Crystal, Symmetry, Functional, Result
KRh2SbAs, I4mm, r²SCAN, Rh-4d N(E_F) per eV per Rh atom 0.32; Sb-5s N(E_F) per eV per Sb atom 0.008; Sb-5p N(E_F) per eV per Sb atom 0.39; As-4s N(E_F) per eV per As atom 0.004; As-4p N(E_F) per eV per As atom 0.30
Sc5RhPt4, P4/mmm, r²SCAN, Sc-3d N(E_F) per eV per Sc atom 0.43; Rh-4d N(E_F) per eV per Rh atom 0.44; Pt-5d N(E_F) per eV per Pt atom 0.23